First-principles data

With r2SCAN, we obtain for tetragonal Sr₂ScPt₄Si₃ [P4̄m2] an interband ε2 (3 eV) of 11 and an interband ε2 (5 eV) of 6.8.